| formula | space group | system | method | remark | result |
|---|---|---|---|---|---|
| amorphous Ga-Zn oxide (Ga:Zn = 1:2) | - | O atom (bonded to 1 Ga and 3 Zn at 1.84 to 2.09 Å) (the lower in coupling of 2 such), defect-free, quenched sample 3 | LAK on r2SCAN geometries | such values missed their lab check; a learned potential made the glass; the sign means little, as η is near 1 | NQCC C_Q for ¹⁷O 2.01 MHz |
| zinc-blende gallium arsenide | F-43m, #216 | S_As–V_As, spin state with total moment 0 μB for defect charge +2 and 1 μB for defect charge +1 | HISS | one charge is never the lowest (negative U); the pair isn't bound at some charges | configuration coordinate displacement ΔQ for the +2/+1 transition 9.28 amu^½ Å; ΔR_max between charge states +2 and +1 0.76 Å |
| a-In–Ga–Zn–O with cation ratio In:Ga:Zn = 3:2:1 | - | In atom (bonded to 5 O; to 4 O without the defect; 3.13 Å from the defect) at an O vacancy with one H 2.8 Å away (charge -1; as H on metal; the missing O was bonded to 4 In; the metals nearest to the vacant site are In at 1.7 Å, In at 2.0 Å, In at 2.2 Å, In at 2.4 Å and Ga at 3.4 Å) | r²SCAN | not checked against measurements; a learned potential made the glass; it may ionize in a larger cell; metals trap two of the electrons, and in HSE06 such forms are almost never as stable as charge +1; without the cell's charged background, about 0.2 eV higher per unit of positive charge; with the core hole its sign may differ | initial-state In 1s core-level binding energy shift relative to the In average in the defect-free film -0.34 eV; initial-state indium 1s core-electron binding energy minus that of the same atom without the defect -0.26 eV |
| gaseous Pt(CO)2(NH3) | - | name: amminedicarbonylplatinum | G0W0@ωB97X-D3(BJ)//ωB97X-D3(BJ) | not checked against measurements | ionisation energy of occupied level 13, counted from the highest, degenerate levels grouped 34.1 eV |
| a-In–Ga–Zn–O with cation ratio In:Ga:Zn = 5:1:6 | - | In atom (with a share of the trapped electrons; neighbours O at 2.09, 2.10 and 2.17 Å; nearest metal Zn at 2.82 Å; 4.02 Å from the defect) at interstitial H (charge -1; as a hydroxyl; nearest metals Zn at 2.2 Å, Zn at 2.4 Å, In at 2.5 Å, Zn at 2.7 Å and In at 2.7 Å) | r²SCAN | not checked against measurements; a learned potential made the glass; it may ionize in a larger cell; metals trap two of the electrons, and in HSE06 such forms are almost never as stable as charge +1; without the cell's charged background, about 0.2 eV higher per unit of positive charge; with the core hole its sign may differ | initial-state In 1s core-level binding energy shift relative to the In average in the defect-free film 0.04 eV; initial-state indium 1s core-electron binding energy minus that of the same atom without the defect 0.14 eV |
| gas-phase insertion ScCp2Cl + SiH2 → Sc(SiH2Cl)Cp2 | - | - | PW6B95-D3(BJ)//ωB97X-D3(BJ) | the same calculation in ωB97M-V missed its lab check on transition metals' reaction enthalpies; the bond is only partly broken in the product | enthalpy of reaction at 298 K -179.4 kJ/mol |
| InN (11-20) surface, otherwise clean | - | reaction CH3* + H* → CH4(g) (recombinative desorption) at two bonded surface atoms (In-CH3 and N-H), cell cross-section 1.40 nm² parallel to the surface | HSE06-D3(BJ)//r2SCAN+rVV10 | not checked against measurements; the surface rearranged as it relaxed | overall reaction energy, products separated 1.16 eV; E_rxn, adsorbed final state, no desorption 0.84 eV; energy cost of desorbing the gaseous product from the surface 0.32 eV |
| H/Si(100)-(2×1) at 1 ML coverage (one H on each dimerized Si) | - | band of the skeletal bend at Si bonded to C, two O and Si (the 2nd highest in wavenumber of 3 such; one mode per cell) at the reacting site after the step Si-H* + SiPh(OMe)3 → Si-SiPh(OMe)2* + MeOH, cell covering 1.2 square nanometres | rev-vdW-DF2 | not checked against measurements; the product may have lower forms | integrated IR absorption intensity per cell, polarised along the surface normal 2.2 km/mol |
| clean Al(111) | - | ordered monolayer of the carboxylic acid C7HF5O2 (R-COOH → RCOO* + ½ H2, R = pentafluorophenyl), Γ = 4.15 molecules nm⁻², 2/cell | r2SCAN+rVV10 on rev-vdW-DF2 geometries | this kind of calculation missed its lab check; such changes were mostly too negative; a thicker slab binds a little more weakly | coating-induced work function change 0.01 eV |
| polar orthorhombic HfO2 (space group 29) with cation-site Sc at 6.25% and compensating O vacancies on 1.56% of the O sublattice | - | Hf30Sc2O63 SQS (one configuration), (111) film strained biaxially by -3%, collective polarization reversal, anions crossing the cation planes, Pbcm-mediated | r2SCAN+rVV10 | - | mean anion shift relative to the cation sublattice 0.672 Å; path-averaged Z* per anion -2.02 e |
| bond-breaking step HCOOH* → COOH* + H* on oxygen-precovered ruthenium (0001), 9.8 O nm⁻² | - | 1.02 nm² of surface per periodic cell | rev-vdW-DF2 | this method missed its lab check on clean surfaces' barriers; the barrier may be too high, as the path starts above the reactants' lowest state | intrinsic activation energy of the surface step, from the adsorbed reactant 1.06 eV; reverse activation energy relative to the separately adsorbed products 0.89 eV; difference in gas-referenced transition-state energy between the covered and clean surfaces (covered − clean) 0.76 eV |
| reaction Al(CH3)2Cl* → Al(CH3)2* + Cl* on Al-terminated RuAl(100) precovered with 1.9 tmm per nm² | - | 1.07 nm² cell, tmm: trimethylenemethane | rev-vdW-DF2 | this method missed its lab check on clean surfaces' barriers; the barrier may be too high, as the path starts above the reactants' lowest state; the program warned about an electronic state | intrinsic activation energy of the surface step, from the adsorbed reactant 0.73 eV; apparent activation energy relative to the gas-phase reactant -1.06 eV; difference in gas-referenced transition-state energy between the covered and clean surfaces (covered − clean) 0.18 eV |